DFT results

## melt-quenched amorphous Sn$_8$As$_{18}$Sb$_{11}$Se$_{63}$ (at.%)
r2SCAN+rVV10 results
remark: a learned potential made the glass
static dielectric constant: 18.2